Calculated properties

compound & symmetry & system & experimental value & theory & remark & mean electron mass [electron masses] \\
\hline
Mg2AlBiO6 & R3 & +0.8% biaxial strain in the (0001) plane & - & HSE06 hybrid DFT & - & 0.43 \\
Ga2BPAs2 & Imm2 & +1% biaxial strain in the (001) plane & - & r2SCAN meta-GGA & - & 0.30 \\
Rb$_4$CdAs$_2$ & R-3m, #166 & on the lattice of K4CdAs2 & - & HSE06 hybrid DFT & - & 0.26 \\
CaPb2Te3 & Immm & - & - & DFT (PBEsol) & - & 0.15 \\
HfSn$_2$SSe$_5$ & P3m1, #156 & - & - & vdW-DF & doubtful: the differences between the cells may be largely numerical noise or rounding & 0.41 \\
AlCuS$_2$ & R-3m, #166 & - & AlCuS2 (I-42d): electron mass = 0.12 m_e (single crystal, exciton reflectivity analysis) & r2SCAN meta-GGA & - & 0.39 \\
PbZrN$_2$ & I-42d, #122 & - & - & HSE06 hybrid DFT & - & 0.46 \\
SrAsH & R3m, #160 & +1.5% biaxial strain in the (0001) plane, other dimensions held & - & HSE06 hybrid DFT & - & 0.38 \\
ScB$_4$N$_5$ & I-4, #82 & - & - & HSE06 hybrid DFT & - & 1.82 \\
ZrHf3SSe7 & Cm & - & - & rev-vdW-DF2 & doubtful: the gap is so narrow that the bands may be inverted & 0.44 \\
ZrMo$_2$O$_8$ & C2/m, #12 & -1.6% uniaxial strain along [001] & - & r2SCAN meta-GGA & - & 1.00 \\
Mg$_4$Zn$_3$CdSe$_8$ & C2, #5 & +4.5% uniaxial strain along [001] & - & r2SCAN meta-GGA & - & 0.17 \\
BaGe3O4 & P-62c & on the lattice of BaSn3O4 & - & WC & - & 0.39 \\
UCdO$_4$ & R-3m, #166 & - & - & mBEEF & doubtful & 3.86 \\
KAlO2 & P63/mmc & - & - & mBJ & - & 0.87 \\
ordered Sn$_{0.25}$Ge$_{0.125}$Si$_{0.625}$ & Amm2, #38 & - & - & r2SCAN meta-GGA & - & 0.14 \\